Simulation summary

1. reaction of RuO(OH)F3 with H2O to form RuO(OH)2F2 and HF in the gas phase: ωB97X-D3(BJ) entropy of the singlet transition state relative to the separated reactants at 298 K and 1 bar -166.8 J/(mol K), ΔZPVE from the separated reactants to the singlet TS 2.4 kJ mol⁻¹
2. homogeneous gas reaction TaCl5 + GeH3 → TaCl4 + GeH3Cl (abstraction route): transition-state theory with Eckart tunneling on r²SCAN-D4//ωB97X-D3(BJ) (remark: not checked against measurements; overstated, as the saddle lies below the reactants; strong spin-orbit coupling is left out) log10(k_∞/cm³ molecule⁻¹ s⁻¹) at 100 °C -10.8, log10(k_∞/cm³ molecule⁻¹ s⁻¹) at 200 °C -11.4, log10(k_∞/cm³ molecule⁻¹ s⁻¹) at 300 °C -11.8, log10(k_∞/cm³ molecule⁻¹ s⁻¹) at 400 °C -12.0
3. amorphous Ga-Zn mixed oxide with a molar Ga-to-Zn ratio of 1:2, O atom (neighbours Zn at 1.97 Å (which has 4 O), Ga at 1.99 Å (4 O), Zn at 2.02 Å (4 O), Zn at 2.03 Å (4 O); 3.78 Å from the defect) at an O vacancy with one H 4.0 Å away (charge -1; as H on metal; the missing O was bonded to 1 Ga and 2 Zn; the metals nearest to the vacant site are Zn at 1.4 Å, Zn at 1.7 Å, Ga at 2.1 Å, Ga at 3.1 Å and Zn at 3.2 Å): r²SCAN (remark: such values missed their lab check; a learned potential made the glass; metals trap two of the electrons, and in HSE06 such forms are almost never as stable as charge +1) ¹⁷O quadrupole coupling constant (C_Q) 2.04 MHz, EFG asymmetry parameter η 0.69
4. Hf (P63/mmc), Be migration by the vacancy mechanism, on Hf's site, paired with a vacancy of Hf: r²SCAN magnetic moment of the beryllium atom in the minimum-energy configuration 0 Bohr magnetons, defect-induced volume change upon relaxation, lowest-energy state -19.3 Å³, d_min(Be-Hf) in the lowest-energy configuration 2.96 Å
5. oxygen vacancy (V_O) in low-density amorphous InGaZnO4 (ρ = 5.53 g/cm³), 168-atom sample no. 3, Fermi level at the conduction band minimum, against ½O2: HISS (remark: a learned potential made the glass; not checked against measurements) defect formation energy at the lowest-energy site, q = +2 3.31 eV
6. Co(0001) (clean surface), O atom (bonded to S, and to Co of the surface) of intact adsorbed MeSO3H, coverage 1.19 per nm²: r²SCAN ΔSCF on r²SCAN+rVV10 geometries (remark: its lab check passed, but had no case like this; at best metastable, as a reacted form is lower) BE(O 1s) relative to the Fermi edge with single-line experimental calibration 532.09 eV
7. sapphire (aluminum oxide), zinc-vacancy pair (ZnAl–VO), charge 0, spin 1/2, about C1 symmetry, nucleus: Al with 5 O at 1.79 to 1.98 Å, 2.79 Å from the atom with the most spin: PBEsol on HSE06 geometries (remark: the isotropic part lacks core polarization) ²⁷Al isotropic hyperfine coupling constant 30.4 MHz, ²⁷Al dipolar hyperfine coupling b (A_∥ = a_iso + 2b) 4.88 MHz
8. amorphous In-Zn mixed oxide with a molar In-to-Zn ratio of 1:3, Zn atom (neighbours O at 1.94, 1.97 and 2.20 Å; H at 1.61 Å; nearest metal Zn at 2.76 Å; 1.61 Å from the defect) at interstitial H (charge -1; as H on metal; nearest metals Zn at 1.6 Å, In at 1.9 Å, Zn at 2.7 Å, Zn at 3.0 Å and Zn at 3.1 Å): r²SCAN ΔSCF (remark: not checked against measurements; a learned potential made the glass; usually not the lowest form at this charge; without the cell's charged background, about 0.2 eV higher per unit of positive charge) core-electron binding energy shift ΔCEBE of Zn 2p from the Zn mean in the defect-free film 0.33 eV